Crystal & Symmetry & Functional & Result \\
\hline
Zr₅Bi₃As & P6₃/mcm, #193 & a learned potential, quasi-harmonic to first order, on a structure that the potential relaxed and DFT didn't & average linear thermal expansion coefficient at 300 K (machine-learning potential) 10.9 ppm/°C; average coefficient of linear thermal expansion between 300 and 1000 K from a machine-learned interatomic potential 11.2 ppm/°C; Grüneisen parameter γ at 300 K (MLIP) 1.91; thermal pressure coefficient αK_T at 300 K (MLIP) 3.47 MPa/K; MLIP-predicted coefficient of thermal expansion αa at 300 K 8.6 ppm/°C; MLIP-predicted axial thermal expansion coefficient αb at 300 K 8.6 ppm/°C \\
AgLu₂CuSe₄ & P3m1, #156 & r2SCAN meta-GGA & effective mass of electrons 0.72 m0 \\